AM05 gives hexagonal YGe₂ [P6/mmm] a N(E) within ~0.2 eV of EF of 0.476 states/eV per atom and a mean Fermi velocity ⟨vF⟩ of 6.822 10⁵ m/s.